Computed values

[GGA-PBEsol] Na9Ga4 (#63): mean atomic volume = 25.8 Å3/atom
[PET-OMAD-S (machine-learned potential)] Cu3BiP2Cl2 (Fmm2), at 3 GPa: mean atomic volume = 18.7 Å3/atom
[GGA-PBEsol] KSrFe4As4 (#12): mean atomic volume = 18.1 Å3/atom
[PET-OMAD-S (machine-learned potential)] GeSb2Se4 (#119), at 1.5 GPa: mean atomic volume = 24.6 Å3/atom